DFT results

* α-cristobalite SiO2(101) with 4.9 single silanols per nm², V atom (in C3H8O3V; bonded to 3 O, and to O of the surface) of the adsorbed product of the step O-VO(OiPr)2* + H2O → O-VO(OH)(OiPr)* + iPrOH (earlier: VO(OiPr)3 binds at O-H and loses OiPr as iPrOH), coverage 0.61 per nm²: r²SCAN ΔSCF on r²SCAN+rVV10 geometries (remark: its lab check passed, but had no case like this; its calibration, in a metal, may not carry over; the product may have lower forms; less sure, as electrons probably drifted into a level that the hole pulls down; less sure for a transition metal in a compound) V 2p3/2 core-level binding energy (CLBE, from the surface's pre-adsorption vacuum level, aligned to one measured peak) 523.18 eV